{"compound": "Sc4InGeC2", "space_group": "P-6m2", "system": "neutral Ge-on-C antisite, 32-atom cell, from the pure elements", "method": "r2SCAN+SOC", "remark": "doubtful: it includes the strain energy of another functional's geometry", "formation energy [eV]": 2.47}
{"compound": "CsHgBrCl2", "space_group": "P21/m", "method": "HSE06", "remark": "doubtful: it relaxed to a cell whose proportions differ from the given one's by over 8%", "formation energy [eV per atom]": -1.27}
{"compound": "BiInSb₂Te₆", "space_group": "P1", "system": "neutral tellurium vacancy (site 6 of 6), calculated in a cell of 30 atoms", "method": "rVV10", "average DOS within approximately ±0.4 eV of the Fermi level [states/eV per atom]": 0.312}
{"compound": "TaRh (100)", "space_group": "Pmma", "system": "t_film = 6.8 Å", "method": "r²SCAN", "mean distance to the closest neighbouring atom [Å]": 2.687, "geometric slab thickness excluding atomic radii [Å]": 4.516, "minimum nearest-neighbour distance [Å]": 2.666}
{"compound": "AlGaO₂", "space_group": "Imm2", "method": "r2SCAN0", "theoretical band gap [eV]": 4.84}
{"compound": "IrRh", "space_group": "Pmmn", "system": "neutral iridium vacancy, calculated in a cell of 32 atoms", "method": "r2SCAN+SOC", "average DOS within approximately ±0.4 eV of the Fermi level [states/eV per atom]": 1.090}
{"compound": "Sr₂InNbO₆ (010)", "space_group": "P2₁/c", "system": "t_film = 11.5 Å", "method": "HSE06", "γ_surf [J/m2]": 1.16}
{"compound": "Hf₂FeIr₂CoGa₂", "space_group": "P-4m2", "system": "neutral cobalt vacancy, 32-atom host supercell, chemical potentials taken from the elemental phases", "method": "MACE-MPA-0 (machine-learned potential)", "formation energy [eV]": 0.04}
{"compound": "CsPbTlBr₆ (11-20)", "space_group": "P312", "system": "t_film = 7.5 Å", "method": "r²SCAN", "γ_surf [J/m2]": 0.06}
{"compound": "Mg₄B₁₅Ge", "space_group": "P1", "system": "near configuration", "method": "HSE06", "remark": "doubtful: it includes the strain energy of another functional's geometry", "binding energy E_b of the defect pair (negative for attraction) [eV]": -1.122}
{"compound": "orthorhombic barium silicide", "system": "fluorine incorporated on the silicon sublattice (site 2 of 3), 1 out of 16", "method": "optB88-vdW", "net μ_spin per cell [Bohr magnetons]": 0.999, "highest spin magnetic moment among all atomic sites [Bohr magnetons]": 0.367}
{"compound": "B₂S₂O₉", "space_group": "C2", "system": "sheet, 1 monolayer", "method": "rVV10", "cleavage energy E_cl [J/m2]": 0.27}
{"compound": "rubidium nickel tribromide (11-20)", "space_group": "P6₃/mmc", "system": "t_film = 14.5 Å", "method": "HSEsol", "remark": "not the ground state", "theoretical band gap [eV]": 3.03}
{"compound": "SrPtSb", "space_group": "P-6m2", "method": "HSE06", "average DOS within approximately ±0.2 eV of the Fermi level [states/eV per atom]": 0.407, "mean magnitude of the group velocity on the Fermi surface [10⁵ m/s]": 7.568}
{"compound": "Mn3CoNi4Al8", "space_group": "I4/mmm", "method": "rVV10", "bulk modulus K [GPa]": 151}
{"compound": "Ga₆PSb₅", "space_group": "P3m1", "system": "neutral gallium vacancy (site 6 of 6), 36-atom host supercell, chemical potentials taken from the elemental phases", "method": "vdW-DF2", "remark": "doubtful: it includes the strain energy of another functional's geometry", "formation energy [eV]": 0.26}
{"compound": "Sn₄Hg₂Se₂STe₃", "space_group": "Pm", "method": "r²SCAN", "formation energy [eV per atom]": -0.27}
{"compound": "RhZn₈ (100)", "space_group": "I4/mmm", "system": "t_film = 8.2 Å", "method": "PBEsol", "remark": "doubtful", "average DOS within approximately ±0.2 eV of the Fermi level [states/eV per atom]": 0.326}
{"compound": "Nb3Mo3Si2", "space_group": "R32", "method": "r²SCAN", "atomic volume [Å3/atom]": 15.5}
{"compound": "MoCo₃Ge₄", "space_group": "R3", "method": "PBEsol", "formation energy [eV per atom]": -0.18}
{"compound": "Gd3Pd3CdSn2", "space_group": "Amm2", "method": "PET-OMat-S (machine-learned potential)", "polycrystalline shear wave velocity [km s⁻¹]": 1.737, "Θ_D (elastic) [K]": 205.5}
{"compound": "InGa₂N₂As", "space_group": "P3m1", "system": "neutral nitrogen antisite on the arsenic site (site 1 of 2), calculated in a cell of 48 atoms", "method": "vdW-DF3-opt2", "theoretical gap between the highest occupied and lowest unoccupied levels [eV]": 0.000}
{"compound": "Cu4ZnCdSi2S4Se4", "space_group": "P1", "method": "AM05", "harmonic average of the effective mass of holes over crystal directions [mₑ]": 0.422}
{"compound": "B₄NP₂As", "space_group": "Cm", "method": "PET-MAD-S 1.6 (machine-learned potential)", "remark": "without LO-TO splitting", "top zone-centre optical mode [1/cm]": 1040}
{"compound": "Y2CoNiO6", "space_group": "R-3", "system": "Mg substituting for Ni, 1 in 4", "method": "N12-SX", "theoretical maximum gap around the Fermi energy [eV]": 1.477, "theoretical gap between the highest occupied and lowest unoccupied levels [eV]": 1.477, "net μ_spin per cell [Bohr magnetons]": 10, "highest spin magnetic moment among all atomic sites [Bohr magnetons]": 1.621}
{"compound": "CrAu₈Ag₂ (001)", "space_group": "P-1", "system": "t_film = 22.7 Å", "method": "r²SCAN", "remark": "not the ground state", "work function φ [eV]": 4.83}
{"compound": "CsAgBr₃", "space_group": "I4/mmm", "method": "r²SCAN", "formation energy [eV per atom]": -1.21}
{"compound": "Fe3Si", "space_group": "Fm-3m", "system": "Ir substituting for Fe (next to 8 Fe), 1 in 24", "method": "PBEsol+DMFT", "largest persistent d-electron local moment in the paramagnet [Bohr magnetons]": 2.297, "instantaneous d-shell moment (maximum over sites) [Bohr magnetons]": 2.577}
{"compound": "CsRbY₂Se₄", "space_group": "P-6m2", "system": "neutral yttrium vacancy, 32-atom host supercell, chemical potentials taken from the elemental phases", "method": "PBEsol", "formation energy [eV]": 8.58}
{"compound": "Y₄SiAs₂Se", "space_group": "I-4m2", "method": "PBEsol", "average DOS within approximately ±0.4 eV of the Fermi level [states/eV per atom]": 0.212}
{"compound": "ZrSn₂S₆", "space_group": "P-31m", "system": "sheet, 2 monolayers", "method": "HSE06+D3", "electron affinity (EA) [eV]": 5.66}
{"compound": "Sr₂RhGa", "space_group": "R3m", "method": "MACE-MPA-0 (machine-learned potential)", "formation energy [eV per atom]": -0.50}